Compound  Case  Method  Remark  Activation barrier from the adsorbed reactant [eV]
decomposition of adsorbed Ru(C₂H₅)Cl₃ to adsorbed RuCl₃ and adsorbed C₂H₅ on the Ru(0001) surface  -  optB88-vdW//rev-vdW-DF2  the same calculation in rev-vdW-DF2 missed its lab check; further bonds break past the saddle  0.57
loss of one Cl atom from adsorbed MoOCl<sub>4</sub> to the Mo(321) surface, leaving MoOCl<sub>3</sub>* and Cl*, at an oxygen precoverage of 10.8 atoms per nm²  surface cell area 1.11 nm²  rev-vdW-DF2  this method missed its lab check on clean surfaces' barriers; the layer rearranges into a higher form than its reference, and a lower one may exist; it may split as it lands; the barrier may be too high, as the path starts above the reactants' lowest state  0.87